Calculated properties

Calculations on MgSn₃PbSe₅ in Cm ([001] axis strained by +1%, remaining dimensions unchanged) with HSE06 hybrid DFT yield a mean nearest-neighbour distance of 2.829 Å, a distance from magnesium to the closest atom in its first coordination shell of 2.742 Å and a maximum distance from Mg to its first-shell neighbors of 2.892 Å. With HSE06 hybrid DFT, we obtain for ordered Hg₀.₆Zn₀.₄S in I4̄m2 ([001] axis strained by +1%, remaining dimensions unchanged) a mean nearest-neighbour distance of 2.454 Å, a distance from sulfur to the closest atom in its first coordination shell of 2.383 Å and a maximum distance from S to its first-shell neighbors of 2.562 Å. Calculations on MnZn₁₂ in Im3̄ (at the lattice parameters of MnAl₁₂) with r2SCAN meta-GGA yield a mean nearest-neighbour distance of 2.686 Å and an average distance from the Zn site to its 11 nearest neighbors of 2.766 Å. With r2SCAN meta-GGA, we obtain for Ca₂Mg₂AgAu₃Zn₂ in C2 (at the lattice parameters of Sr₂Mg₂AgAu₃Zn₂) a mean nearest-neighbour distance of 2.739 Å and an average distance from the Ca site to its 8 nearest neighbors of 3.279 Å. With DFT (PBEsol), we obtain for La₃Fe₂Ge₄ in C2/m ([100], [010] shear strain component = +3.6%) a mean nearest-neighbour distance of 2.578 Å, a distance from germanium to the closest atom in its first coordination shell of 2.330 Å and a maximum distance from Ge to its first-shell neighbors of 2.371 Å. With DFT (PBEsol), we obtain for AgFe₂SbTe₄ in Aem2 (+2.4% (001) biaxial strain, out-of-plane dimension fixed) a mean nearest-neighbour distance of 2.612 Å, a distance from iron to the closest atom in its first coordination shell of 2.537 Å and a maximum distance from Fe to its first-shell neighbors of 2.600 Å. Calculations on HfV in Pm3̄m (AFM ↑↑↓↓) with DFT (PBEsol) yield a mean nearest-neighbour distance of 2.824 Å. With r2SCAN meta-GGA, we obtain for ordered Ba₂.₅Sr₀.₅LaCd₄ in I4/mmm (at the lattice parameters of Ba₅SrLa₂In₈) a mean nearest-neighbour distance of 3.542 Å and a mean radius of the first coordination shell around the cadmium site of 3.759 Å. With r2SCAN meta-GGA, we obtain for CuAgP2O4 in P1 (on the lattice of CuAgAs2O4) a mean nearest-neighbour distance of 1.664 Å and an average distance from the P site to its 3 nearest neighbors of 1.598 Å. Calculations on Be2Zn2STe3 in R3m (+3.38% shear strain between [11-20] and [0001]) with HSE06 hybrid DFT yield a mean nearest-neighbour distance of 2.364 Å, a distance from beryllium to the closest atom in its first coordination shell of 2.080 Å and a maximum distance from Be to its first-shell neighbors of 2.474 Å. With r2SCAN meta-GGA, we obtain for NiAg5 in Cmmm (on the lattice of PdAg5) a mean nearest-neighbour distance of 2.819 Å and an average distance from the Ni site to its 12 nearest neighbors of 2.847 Å. Calculations on MnAl₂GeO₆ in R3 (at the lattice parameters of MnAl₂SnO₆) with HSE06 hybrid DFT yield a mean nearest-neighbour distance of 1.925 Å and an average distance from the Ge site to its 6 nearest neighbors of 1.934 Å.